Q: What does PBE+D3(BJ) give for a (001)-oriented ClH4Rb5 surface (I4/mmm) (12.4 Å film) (remark: doubtful: it includes the strain energy of another functional's geometry)?
A: The surface energy σ is 0.15 J/m².

Q: What does DFT (PBE) give for a (100)-oriented Al3As2P surface (I-4m2) (6.0 Å film)?
A: The surface energy σ is 0.81 J/m².

Task: estimate the PET-OMat-S (machine-learned potential) result for a (010)-oriented GeN2Sn surface (Ima2) (11.5 Å film).
Answer: surface energy σ 0.97 J/m²

Q: What does PET-OMAD-S (machine-learned potential) give for a (010)-oriented Ga8LaNa surface (C2/m) (8.9 Å film)?
A: The surface energy σ is 0.65 J/m².